tetragonal magnesium lanthanum palladium arsenide (MgLa2Pd3As4) in P-4m2, neutral point defect Vac(La), supercell of 40 atoms / r2SCAN / average displacement of first-nearest-neighbor atoms away from the defect site -0.006 Å / largest atomic shift in the host crystal 0.243 Å
orthorhombic CoPt2Cu4 intermetallic in Immm / PBEsol / volume 12.4 Å^3/atom
tetragonal Cd4MnS4Se(100) surface in I-4, film 4.6 angstroms in thickness / r2SCAN / electron affinity χ 4.67 eV
MgIrZn, (110) film, about 9 Å thick, with In for the outermost Mg / PBEsol / computed band gap 0.00 eV
A15 Cr3Ir, point defect Li(Ir), 1 of 8 replaced / LDA / D(E) averaged from about 0.4 eV below to about 0.4 eV above E_F 1.268 states/eV per atom
Ca2Pt3Cu in R-3m / r2SCAN+rVV10 / D(E) averaged from about 0.4 eV below to about 0.4 eV above E_F 0.471 states/eV per atom
tetragonal Fr2NbSeBr5(100) surface in I4mm, film 11.3 angstroms in thickness / r2SCAN / electron affinity χ 4.71 eV
alpha-Ti in P63/mmc, (10-11) surface, 19.8 Å film / r2SCAN / electron work function 3.94 eV; vs measured: Ti (P63/mmc): work function 4.3 eV (approximate value)
monoclinic La2Ni3Ga2 intermetallic in P2_1/m, point defect Sn(Ga), 1 of 8 replaced / r2SCAN / substitutional energy 0.19 eV
triclinic Cd4HgSeTe4 in P1, point defect Cu(Cd) (site 4 of 4), 1 of 12 replaced / PBEsol / substitutional energy 1.01 eV
kesterite CuAgZnSnS4 / HSE06 / mixing enthalpy with respect to I-42m Cu2ZnSnS4 and I-42m Ag2ZnSnS4 6.777 meV/atom
orthorhombic LaY3Hf3 intermetallic in Amm2 / r2SCAN+SOC (remark: doubtful: it includes the strain energy of another functional's geometry) / mixing enthalpy with respect to I4/mmm Y4Hf3 and I4/mmm La4Hf3 5.728 meV/atom
MnAsS4, two-dimensional structure / r2SCAN / lattice constant a 3.398 Å / cell length b 5.950 Å / distance between the outermost atomic planes 2.720 Å
tetragonal La2RuIrP2O2 in P-4m2, neutral point defect Ru(Ir), 32 atoms per supercell, pure elements as reference / PBEsol / defect formation enthalpy ΔH_f -0.16 eV
cubic cesium hexabromouranate(IV) (Cs2UBr6) in Fm-3m, (111) facet, film 12.7 angstroms in thickness / HISS (remark: doubtful) / computed band gap 4.41 eV
hexagonal nickel cobalt germanide (NiCo2Ge2) in P-6m2, (11-20) facet, film 3.9 angstroms in thickness / PBEsol+DMFT (remark: not the ground state) / computed band gap 0.00 eV
monoclinic CePd2Al2In6 intermetallic in C2/m / HSE12s / magnetic moment 0.09 Bohr magnetons per atom
monoclinic Ga2AlAsSe3 in Cm, point defect Ge(Al), 1 of 6 replaced / LDA (remark: doubtful: it includes the strain energy of another functional's geometry) / substitutional energy 2.10 eV
tetragonal Hf4MnRh3 intermetallic in P4/mmm, (110) facet, film 4.5 angstroms in thickness / HISS / D(E) averaged from about 0.2 eV below to about 0.2 eV above E_F 0.394 states/eV per atom / spin polarisation near the Fermi level -17.38 % / largest atomic spin magnetic moment 3.808 Bohr magnetons
Mg2Pb4S5Se in Pmm2, Te substituting for S (site 3 of 5), 1 in 20 / HSE06 / computed max. energy gap near E_F 1.090 eV / computed energy gap between occupied and unoccupied states 1.090 eV
orthorhombic MgCd2SeTe2 in Imm2, point defect In(Cd) (next to 2 Se and 2 Te), 1 of 10 replaced / HSE06 / computed max. energy gap near E_F 1.341 eV / computed energy gap between occupied and unoccupied states 0.000 eV
orthorhombic indium gallium aluminum phosphide (InGaAlP3) in Cmc2_1 / PBEsol / bulk modulus B 79 GPa
rhombohedral Sb8Te3 in R-3m / LDA / D(E) averaged from about 0.4 eV below to about 0.4 eV above E_F 0.180 states/eV per atom
LaMn2SiN in Cmcm, Bi substituting for Mn, 1 in 12 / r2SCAN (remark: not the ground state; doubtful: it includes the strain energy of another functional's geometry) / substitutional energy 2.03 eV
Ni5Al2Ge in C2/m, Zn substituting for Al, 1 in 8 / PBEsol (remark: doubtful: the average over energy may be far from the value at the Fermi level itself, and can even change the other way) / D(E) averaged from about 0.4 eV below to about 0.4 eV above E_F 0.588 states/eV per atom
half-Heusler TiPtGe, point defect Na(Ge), 1 of 8 replaced / r2SCAN / substitutional energy 3.80 eV
Hf3Nb4C2N5 in Cm, neutral Hf vacancy (site 2 of 3), 42-atom cell, from the pure elements / PBEsol / defect formation enthalpy ΔH_f 3.42 eV
Ga2Al2N3P in R3m / HISS / D(E) averaged from about 0.2 eV below to about 0.2 eV above E_F 0.038 states/eV per atom
tetragonal SrAg3Ga intermetallic in I4mm, (100) facet, film 7.0 angstroms in thickness / PBEsol / D(E) averaged from about 0.2 eV below to about 0.2 eV above E_F 0.589 states/eV per atom
orthorhombic La3Zn2Sn2 intermetallic in Immm, (010) facet, film 9.0 angstroms in thickness / HSE06 (remark: doubtful: it includes the strain energy of another functional's geometry) / surface energy per unit area 1.10 J/m2
YHBrI, neutral Br vacancy in a sheet, 36-atom cell / vdW-DF2 (remark: doubtful) / ionization potential (IP) 4.41 eV
cubic NiCuAl2 intermetallic in Fm-3m / r2SCAN / volume 12.3 Å^3/atom